cubic TiN (titanium nitride) (space group Fm-3m, No. 225), step running along the [010] direction on the (100) facet, no reconstruction, monolayer-high, from the (301) vicinal surface with 6.3 Å wide terraces
functional: LDA on rescaled PBEsol geometries
remark: the same calculation in r2SCAN+rVV10 missed its lab check
step energy per repeat unit along the edge: 1146 meV
ledge energy per unit length: 274.1 meV/Å

gaseous SiHF2⁺, singlet, cation of: difluorosilyl radical
functional: ωB97X-D3(BJ)
Si partial atomic charge (Hirshfeld): 1.06 e
H partial atomic charge (Hirshfeld): 0.08 e
Hirshfeld (stockholder) charge of each F atom: -0.07 e

a regular As-As bond near the interface of Al2O3 on As-terminated In0.5Ga0.5As(001), 1.2 Å into the In0.5Ga0.5As from interface 1, the upper As-terminated (001) face of In0.5Ga0.5As against Al2O3, at a site bonded to 1 As + 1 Ga + 1 In
functional: HSE06
remark: one site in one model; one charge is only metastable; this method missed its lab check; includes rebonding
vertical transition level relative to the valence band maximum of In0.5Ga0.5As, q = +1 → 0: 0.45 eV
E(q = 0, geometry of q = +1) − E(q = 0, relaxed geometry): 0.63 eV
configuration coordinate displacement ΔQ for the +1/0 transition: 13.7 amu^½ Å

clean (100) face of silicon with p(2×2)-ordered buckled dimers, band of the Si-Si stretch of Si bonded to three C and Si (mixed with the motion of the slab's own bonds; one mode per cell) at the reacting site after the step SiMe3Cl → SiMe3* + Cl*, computational cell 1.2 nm² in area
functional: rev-vdW-DF2
remark: the product may have lower forms
harmonic frequency: 445 1/cm

gas-phase reaction TeH(tBu) → TeH + tBu
functional: a collision-limit estimate on ωB97M-V//PBE0-D3(BJ)
remark: not checked against measurements; spin-orbit coupling is treated only roughly
common logarithm of an upper bound on the high-pressure-limit rate constant in s⁻¹ at 200 °C: -2.8
common logarithm of an upper bound on the high-pressure-limit rate constant in s⁻¹ at 300 °C: 0.8
common logarithm of an upper bound on the high-pressure-limit rate constant in s⁻¹ at 400 °C: 3.3

magnesium and titanium co-doped AlN, rocksalt phase, at 8.33% and 8.33% of the cation sites, respectively, unstressed, disorder represented by a single Al40Mg4Ti4N48 quasirandom cell
functional: LDA
remark: the same calculation in r2SCAN+rVV10 missed its lab check
ΔE vs. wurtzite (B4): 85.8 meV per formula unit

PdAl (space group P213), Al vacancy
functional: PBEsol + dilute-defect thermodynamics
remark: the same calculation in r2SCAN missed its lab check on diffusion in compounds
apparent activation energy of defect formation at 300 °C in the perfectly stoichiometric compound: 1.95 eV
effective defect formation energy E_f,eff from the local Arrhenius slope of concentration at 300 °C, off-stoichiometric with 0.2 at.% excess Al: 2.75 eV
effective defect formation energy E_f,eff from the local Arrhenius slope of concentration at 300 °C, off-stoichiometric with 0.2 at.% excess Pd: 1.16 eV

amorphous indium gallium oxide (In:Ga = 2:1 in atomic ratio) with interstitial hydrogen, mean over samples, EF = E_CBM, vs. ½H2
functional: HSE06
remark: a learned potential made the glass; the activation energy is too high, to judge by measurements
sum of the lowest formation energy and the long-range migration barrier, charge +1: 0.08 eV